First-principles data

Within B2GP-PLYP-D3(BJ)//ωB97X-D3(BJ), the gas-phase ion-pair formation e⁻ + GaCl2(OPh) → GaCl2⁻ + OPh⁺ + e⁻ (remark: not checked against measurements) is found to have a thermodynamic threshold energy at 0 K of 8.53 eV. The reaction O-H* + Mo(cht)(CO)3 → O-Mo(CO)3(cht·H)* (Mo(cht)(CO)3 = tricarbonyl(cycloheptatriene)molybdenum) on TiN(111) capped by 1 ML O in the next-layer N positions, with one in three O bearing H (0.93 nm² cell) was studied in r2SCAN+rVV10 (remark: this method missed its lab check on barriers; a higher saddle may lie on the way; a lower path may exist; crowded by its periodic images), where its transition-state energy relative to the adsorbed state equals 1.47 eV and its transition-state energy relative to the separated reactants equals 0.47 eV. Within HSE06+rVV10 on r2SCAN+rVV10 geometries, single W atom on freestanding monolayer 1H-WS2 with an O_S substitutional defect in the upper face (remark: the same calculation in r2SCAN+rVV10 missed its lab check) is found to have a ΔE_TS for atom permeation, referenced to the gas-phase atom of 0.20 eV and a transition-state energy for passing through the sheet, relative to an adatom on the pristine sheet of 1.56 eV. Within PBEsol at r2SCAN's lattice, Si(i) in 4H-SiC (#186) (4H polytype, charge +4, C3v symmetry, atom: the defect's Si, with 4 C and 6 Si as neighbours) is found to have a highest local vibrational mode (LVM) frequency with only this atom allowed to move of 554 cm-1.